DFT results

Q: What does HSE06 give for cobalt replacing nickel (Co_Ni) in NiPtV6 (Pm-3) (substituted fraction x = 1/4)?
A: The density of states within about 0.4 eV of the Fermi level is 0.809 states/eV per atom.

Task: estimate the HSE06 result for selenium replacing oxygen (SeO) (3-fold site) in Ni4MgO8 (R-3m) (substituted fraction x = 1/16) (remark: not the ground state).
Answer: computed widest gap near the Fermi level 1.532 eV, computed gap between filled and empty levels 1.532 eV, net spin moment of the cell 4 μB and largest spin moment on one atom 1.722 μB